Computed values

GeIBr2 (space group C2/m), at 6 GPa | r2SCAN+D3(BJ) | lowest optical phonon frequency at Γ (imaginary shown as negative): 40.15 cm⁻¹